r²SCAN+rVV10 run on silver manganese vanadium telluride (Ag2MnV2Te6) (C2/m, no. 12) finished: nearest neighbours (V–Te) = 2.69 Å, nearest neighbours (Mn–Te) = 2.74 Å, nearest neighbours (Ag–Te) = 2.90 Å
r²SCAN+rVV10 run on Ag2MoO2F4 (C2/m) finished: nearest neighbours (Mo–O) = 1.79 Å, nearest neighbours (Mo–F) = 1.92 Å, nearest neighbours (Ag–O) = 2.21 Å
r²SCAN+rVV10 run on Nb3SI4Cl3 (P3m1, no. 156) finished: nearest neighbours (Nb–S) = 2.40 Å, nearest neighbours (Nb–Cl) = 2.43 Å, nearest neighbours (Nb–I) = 2.89 Å
r2SCAN run on Sr-Au-Sn compound Sr3Au2Sn3 (Cmcm, no. 63) finished: nearest neighbours (Au–Sn) = 2.80 Å, nearest neighbours (Sr–Sn) = 3.37 Å, nearest neighbours (Sr–Au) = 3.38 Å
r2SCAN run on strontium nickel copper antimonide (Sr2NiCu3Sb4) (P-4m2, no. 115) finished: nearest neighbours (Cu–Sb) = 2.58 Å, nearest neighbours (Ni–Sb) = 2.62 Å, nearest neighbours (Sr–Ni) = 3.38 Å
r²SCAN+rVV10 run on CH6N2O3 (Pbcn) finished: nearest neighbours (H–N) = 1.01 Å, nearest neighbours (H–O) = 1.01 Å, nearest neighbours (C–O) = 1.27 Å
r²SCAN+rVV10 run on C20H14BrClN2O2 (P-1) finished: nearest neighbours (C–Cl) = 1.74 Å, nearest neighbours (C–Br) = 1.90 Å
r2SCAN run on Sc3Co2Al (P4/mmm) finished: nearest neighbours (Sc–Co) = 2.69 Å, nearest neighbours (Sc–Al) = 2.94 Å
r2SCAN run on Pa2SbN2 (I4/mmm, no. 139) finished: nearest neighbours (Pa–N) = 2.29 Å, nearest neighbours (Pa–Sb) = 3.37 Å
r2SCAN run on sodium aluminum titanium oxide (NaAlTi3O8) (Cm, no. 8) finished: nearest neighbours (Ti–O) = 1.78 Å, nearest neighbours (Al–O) = 1.85 Å, nearest neighbours (Na–O) = 2.41 Å
r2SCAN run on Ba-Fe-Ga compound BaFe2Ga3 (Cmcm, no. 63) finished: nearest neighbours (Fe–Ga) = 2.52 Å, nearest neighbours (Ba–Ga) = 3.33 Å
r2SCAN run on PbEu(OH)2Br2 (Cm, no. 8) finished: nearest neighbours (O–H) = 0.97 Å, nearest neighbours (Pb–O) = 2.35 Å, nearest neighbours (Eu–O) = 2.48 Å, nearest neighbours (H–Br) = 2.84 Å
r²SCAN+U+rVV10 run on rubidium cadmium iron chloride (Rb3Cd2FeCl9) (C2/m, no. 12) finished: nearest neighbours (Fe–Cl) = 2.46 Å, nearest neighbours (Cd–Cl) = 2.57 Å, nearest neighbours (Rb–Cl) = 3.47 Å
r2SCAN run on nickel silicide (Ni5Si) (Amm2, no. 38) finished: nearest neighbours (Ni–Si) = 2.40 Å, nearest neighbours (Ni–Ni) = 2.41 Å
r2SCAN run on scandium gallium antimonide (Sc5Ga2Sb2) (Cmce, no. 64) finished: nearest neighbours (Ga–Ga) = 2.68 Å, nearest neighbours (Sc–Ga) = 2.84 Å, nearest neighbours (Sc–Sb) = 2.97 Å
r²SCAN+rVV10 run on C9H25NOPbSi2 (P-1, no. 2) finished: nearest neighbours (H–C) = 1.09 Å, nearest neighbours (C–O) = 1.43 Å, nearest neighbours (N–Si) = 1.72 Å, nearest neighbours (N–Pb) = 2.25 Å
r2SCAN run on Ti-Co-Ni-Zn compound TiCoNiZn (F-43m, no. 216) finished: nearest neighbours (Co–Zn) = 2.52 Å, nearest neighbours (Ti–Co) = 2.52 Å, nearest neighbours (Ti–Ni) = 2.52 Å
r²SCAN+U run on V3(PO4)4 (P2_1/c, no. 14) finished: nearest neighbours (P–O) = 1.51 Å, nearest neighbours (V–O) = 1.79 Å
r²SCAN+rVV10 run on Ta4WSe10 (Cm) finished: nearest neighbours (Ta–Se) = 2.52 Å, nearest neighbours (W–Se) = 2.56 Å
r²SCAN+rVV10 run on cerium silver copper chloride (CeAg2CuCl8) (P-1, no. 2) finished: nearest neighbours (Cu–Cl) = 2.30 Å, nearest neighbours (Ce–Cl) = 2.60 Å, nearest neighbours (Ag–Cl) = 2.61 Å
r2SCAN run on La-Pd-Pt-In compound LaPdPtIn (P-6m2, no. 187) finished: nearest neighbours (Pt–In) = 2.76 Å, nearest neighbours (Pd–In) = 2.80 Å, nearest neighbours (La–Pt) = 3.04 Å, nearest neighbours (La–Pd) = 3.11 Å
r²SCAN+rVV10 run on Rb3Sc2HfTe6 (C2/m) finished: nearest neighbours (Hf–Te) = 2.92 Å, nearest neighbours (Sc–Te) = 2.96 Å, nearest neighbours (Rb–Te) = 3.56 Å
r2SCAN run on calcium yttrium rhodium arsenide (CaYRh2As2) (P-3m1, no. 164) finished: nearest neighbours (Rh–As) = 2.40 Å, nearest neighbours (Y–Rh) = 3.09 Å, nearest neighbours (Ca–As) = 3.18 Å
r2SCAN run on Nb-Co-Ga compound Nb4CoGa (P4/mcc, no. 124) finished: nearest neighbours (Co–Co) = 2.53 Å, nearest neighbours (Ga–Ga) = 2.53 Å, nearest neighbours (Nb–Co) = 2.58 Å
r²SCAN+rVV10 run on C13H16Cl2N4O4S (P-1, no. 2) finished: nearest neighbours (C–Cl) = 1.73 Å
r²SCAN+rVV10 run on SmErS2Br2 (Pmm2, no. 25) finished: nearest neighbours (Er–S) = 2.71 Å, nearest neighbours (Sm–S) = 2.74 Å, nearest neighbours (Er–Br) = 2.79 Å, nearest neighbours (Sm–Br) = 2.86 Å
r²SCAN+rVV10 run on GdHoH2I4 (P-6m2, no. 187) finished: nearest neighbours (Gd–H) = 2.30 Å, nearest neighbours (Ho–H) = 2.30 Å, nearest neighbours (Ho–I) = 3.11 Å, nearest neighbours (Gd–I) = 3.14 Å
r²SCAN+rVV10 run on Li2BeSiTe4 (I-4, no. 82) finished: nearest neighbours (Be–Te) = 2.44 Å, nearest neighbours (Si–Te) = 2.52 Å, nearest neighbours (Li–Te) = 2.72 Å
r2SCAN run on Ba-Sr-Ag compound BaSr5Ag6 (Cmmm, no. 65) finished: nearest neighbours (Sr–Ag) = 3.32 Å, nearest neighbours (Ba–Ag) = 3.45 Å
r2SCAN run on TiSi2O6 (Pbca, no. 61) finished: nearest neighbours (Si–O) = 1.60 Å, nearest neighbours (Ti–O) = 1.82 Å
r2SCAN run on Hf-Zr-Rh compound Hf2Zr7Rh2 (C2/m, no. 12) finished: nearest neighbours (Hf–Rh) = 2.63 Å, nearest neighbours (Zr–Rh) = 2.75 Å, nearest neighbours (Zr–Zr) = 2.84 Å
r2SCAN run on Ti-Mo-Co compound Ti2MoCo (P4/mmm, no. 123) finished: nearest neighbours (Ti–Co) = 2.66 Å, nearest neighbours (Ti–Mo) = 2.66 Å